Computed values

compound & functional & energy from the start [eV] \\
\hline
Si: the Si(001) surface with 1 Al and 3 N added, structure 8fa6b6 & PBEsol & -0.14 \\